With r2SCAN+rVV10, we obtain for the reaction Ru(tmm)(CO)3 → Ru(tmm)(CO)2* + CO* (Ru(tmm)(CO)3 = tricarbonyl(trimethylenemethane)ruthenium) at a full inhibitor layer of butyltrihydroxysilane (bound by Si(nBu)(OH)3 → SiC4H11O3* + ½ H2; 5.1 per nm²), less one molecule per cell, on clean ruthenium (0001) surface (in-plane cell area 1.57 nm²) (remark: the reference layer relaxed to a lower form) a Bader charge of the reacting C atom at the transition state of 0.73 e.